First-principles data

B2 GaCo, substitutional Be impurity at the Co site (Be_Co), 1 of 16 replaced by r²SCAN (remark: doubtful: it includes the strain energy of another functional's geometry) → substitution energy 0.5 eV
TaPtCuZn (F-43m), (110) surface, 8.7 Å film by r²SCAN → DOS within ~0.2 eV of EF 0.614 states/eV per atom
MgCr2O4 (Cmcm), neutral O vacancy (next to 4 Cr), 42-atom cell, from the pure elements by r2SCAN+rVV10 (remark: not the ground state) → E_f 5.7 eV
trigonal Ti2HfCr3N6 (P3m1, No. 156), substitutional Ni impurity at the Cr site (Ni_Cr) (site 1 of 3), 1 of 12 replaced by r²SCAN → DOS within ~0.4 eV of EF 0.272 states/eV per atom, maximum local spin moment 2.540 μ_B
trigonal NbS (niobium monosulfide) (P-3m1, No. 164), substitutional O impurity at the S site (O_S), 1 of 18 replaced by GGA-PBEsol → DOS within ~0.4 eV of EF 0.604 states/eV per atom
orthorhombic Pt4YGe (Pmma, No. 51) by PET-OMAD-S (machine-learned potential) → ΔHf -0.8 eV per atom
CN (Pnnm), Se substituting for N, 1 in 32 by HSE → calculated width of the largest electronic gap close to EF 2.366 eV, calculated energy gap between occupied and unoccupied states 2.366 eV, total magnetic moment per cell 1 μ_B, maximum local spin moment 0.341 μ_B
orthorhombic Au2SrSiSe4 (I222, No. 23) by GGA-PBEsol → isotropic aggregate VS 1.137 km s⁻¹, Debye temperature from elastic constants 130.0 K
tetragonal Cu2AuRh (P4/mmm, No. 123) by TM (remark: doubtful: it includes the strain energy of another functional's geometry) → ΔHf 0.1 eV per atom
Ga3TeSeS (Cm) by rVV10 → bulk elastic modulus 29 GPa
triclinic Ga5InSb6 (P1, No. 1) by r²SCAN → a 4.380 angstrom, b-axis lattice constant 7.602 angstrom, lattice parameter c 11.61 angstrom
monoclinic CdAg2P2S6 (C2/c, No. 15), 2D form, 2L by HSE06+D3 → electron band mass 0.21 m₀
Pd2NiAu (R-3m), (11-20) surface, 6.9 Å film by AM05 → DOS within ~0.2 eV of EF 1.502 states/eV per atom, spin polarization near the Fermi level -69.87 %, maximum local spin moment 0.911 μ_B
rhombohedral Mn3N2 (manganese(II) nitride) (R-3c, No. 167), (0001) slab, 6.8 Å slab by r²SCAN → mean nearest-neighbour distance 1.893 angstrom, geometric slab thickness excluding atomic radii 6.152 angstrom, closest atom–atom distance 1.814 angstrom
monoclinic VTi2Hf2Se10 (C2/m, No. 12) by rVV10 → net magnetization 0.1 Bohr magnetons per atom
tetragonal CdMgSSe (P4/mmm, No. 123) by HISS → calculated energy gap 0.9 eV
monoclinic Pt3S2Se2Te2(010) slab (Cm, No. 8), 5.8 Å slab by r²SCAN (remark: doubtful) → vacuum work function 5.1 eV
orthorhombic PtHfGe(001) slab (Pnma, No. 62), 19.1 Å slab by r²SCAN → γ_surf 2.1 J/m2
rhombohedral AgYNa2I6 (R3, No. 146) by r²SCAN → a 7.873 angstrom, lattice parameter c 21.92 angstrom
tetragonal InSrP(100) slab (P4/nmm, No. 129), 10.7 Å slab by r²SCAN → vacuum work function 3.6 eV
tetragonal Zn2Au3Ti (P4/mmm, No. 123) by LDA → DOS within ~0.4 eV of EF 0.595 states/eV per atom, spin polarization near the Fermi level 1.40 %, maximum local spin moment 0.428 μ_B
monoclinic AgLi5O4 (C2/m, No. 12) by GGA-PBEsol (remark: doubtful) → direction-averaged hole mass mh (harmonic mean) 3.971 m₀
monoclinic La6GeTe5 (C2/m, No. 12), substitutional Cl impurity at the Te site (Cl_Te) (site 3 of 3), 1 of 15 replaced by r²SCAN → a 7.888 angstrom, b-axis lattice constant 13.69 angstrom, lattice parameter c 7.900 angstrom, average of the 6 shortest interatomic distances from the doping site 3.300 angstrom, volume change per atom -0.939 %
monoclinic Ge2SnCl4F4 (C2/m, No. 12) by rev-vdW-DF2 → average volume per atom 22 Å³ per atom
rhombohedral NbTiHf3N5 (R3m, No. 160) by MS-PBEl (remark: doubtful) → DOS within ~0.4 eV of EF 0.364 states/eV per atom
triclinic VTi2HfSi8 (P1, No. 1) by r²SCAN → a 3.532 angstrom, b-axis lattice constant 7.046 angstrom, lattice parameter c 7.151 angstrom
hexagonal Ir3Ti3Si2Ge (P-6, No. 174) by r²SCAN → average volume per atom 15 Å³ per atom
monoclinic WCl4 (tungsten tetrachloride) (C2/m, No. 12), neutral Cl monovacancy (V_Cl) (site 2 of 3), supercell of 40 atoms by rVV10 → total magnetic moment per cell 1 μ_B, maximum local spin moment 0.223 μ_B
monoclinic Al2InNiRh2Hf3 (Cm, No. 8), neutral Hf monovacancy (V_Hf) (site 2 of 2), 27-atom cell, chemical potentials of the pure elements by OFR2 (remark: doubtful: it includes the strain energy of another functional's geometry) → E_f 3.4 eV
Sc2ZrS3 (P63/mmc), Mo substituting for Zr, 1 in 6 by GGA-PBEsol → DOS within ~0.4 eV of EF 0.496 states/eV per atom
rhombohedral MgCN2 (magnesium cyanamide) (R-3m, No. 166), substitutional Ta impurity at the Mg site (Ta_Mg), 1 of 16 replaced by HSE → calculated width of the largest electronic gap close to EF 3.044 eV, calculated energy gap between occupied and unoccupied states 1.789 eV, total magnetic moment per cell 3 μ_B, maximum local spin moment 1.866 μ_B
tetragonal InRh4NbMg2 (P4/mmm, No. 123), neutral Rh monovacancy (V_Rh), 32-atom cell, chemical potentials of the pure elements by SOGGA (remark: doubtful: it includes the strain energy of another functional's geometry) → E_f 2.1 eV